Computed values

GGA-PBE predicts that Ba2VRuO6 (space group No. 123) has an electronic DOS in a window of about ±0.2 eV centered on the Fermi energy of 0.340 states/eV per atom and a maximum local spin moment of 0.750 Bohr magnetons. SevenNet-0 (machine-learned potential) predicts that a sheet of SnSe2 (+2% biaxial strain in its plane) (remark: without LO-TO splitting) has a highest-frequency Γ mode without LO–TO splitting of 182 cm^-1. GGA-PBEsol gives CaNi2O4 (space group No. 88) (+1.2% biaxial strain in the (001) plane) a maximum local spin moment of 0.655 Bohr magnetons, a strain energy per atom of 1.772 meV atom⁻¹ and an average in-plane stress (tensile positive) of 2.322 GPa. GGA-PBEsol gives PtNiSi2 (space group No. 26) (at 15 GPa) a longest Si–X distance (X = first-shell neighbor) of 2.657 Å and a change in cell volume of -6.464 %. PBE+U predicts that Ba2PdNiF9 (space group No. 4) has a formation energy per atom of -2.99 eV atom⁻¹. PET-OMAD-S (machine-learned potential) gives In2AlAsBi2 (space group No. 156) (at 2 GPa) a volume of 31.1 Å³/atom. r2SCAN meta-GGA gives NbSnS2 (space group No. 194) (at 4.5 GPa) an electronic DOS in a window of about ±0.2 eV centered on the Fermi energy of 0.298 states/eV per atom. PET-OMAD-S (machine-learned potential) predicts that α-Bi2Pd (space group No. 12) (started as P-1) (remark: doubtful: it includes the strain energy of another functional's geometry) has a total-energy difference E − E_C2/m of 0.71 meV atom⁻¹. optB88-vdW gives HfZr3O8 (space group No. 47) (at 9 GPa) (remark: doubtful) a harmonic mean of the directional hole effective masses of 0.710 mₑ. GGA-PBEsol predicts that Ni4SiGe (space group No. 187) has a density ρ of 8.414 g cm⁻³, a mean distance to the closest neighbouring atom of 2.324 Å, a lattice parameter along the a axis of 3.922 Å, a lattice constant c of 4.969 Å and a Ni-site bond distance averaged over the first neighbor shell of 2.529 Å. r2SCAN meta-GGA predicts that Ga2Al2PAs3 (space group P-4m2) (+1% biaxial strain in the (001) plane, other dimensions held) (remark: without LO-TO splitting) has a highest-frequency Γ mode without LO–TO splitting of 417 cm^-1. GGA-PBE predicts that a free-standing 2D crystal of In2TeSe (remark: doubtful) has an IP of 5.43 eV. GGA-PBE predicts that Fe8Co7Ni (space group No. 123) (+1% biaxial strain in the (001) plane, other dimensions held) has a magnetization M of 2.25 μ_B/atom. rev-vdW-DF2 predicts that Zn2SeTe (space group No. 115) has a volume of 26.4 Å³/atom. PBE+SOC gives Rb2SbBr6 (space group Fm-3m) (-3% biaxial strain in the (001) plane) a computed band gap of 0.00 eV. WC gives GaAl4P5 (space group No. 8) a computed band gap of 1.46 eV.